DFT results

O-site F in amorphous Ga-Zn mixed oxide ([Ga]:[Zn] = 1:1) by HISS (remark: a learned potential made the glass; not checked against measurements) -> standard deviation over sites of the reaction energy for filling the O vacancy from ½F2 (charge 0 when empty, +1 when filled, Fermi level at the CBM) 0.41 eV, standard deviation over sites of the reaction energy for filling the O vacancy from ½F2 (charge +2 when empty, +1 when filled, Fermi level at the CBM) 0.60 eV